Simulation summary

| compound | symmetry | system | method | density of states N(E) averaged over approximately E$_F$ ± 0.2 eV [states/eV per atom] |
|---|---|---|---|---|
| Zr$_2$NiAsP(11$\bar{2}$0) surface | P6$_3$/mmc | t$_{film}$ = 3.8 Å | r2SCAN meta-GGA | 0.866 |
| YGe | I41/amd | (001) surface, 16.0 Å film | r2SCAN meta-GGA | 0.663 |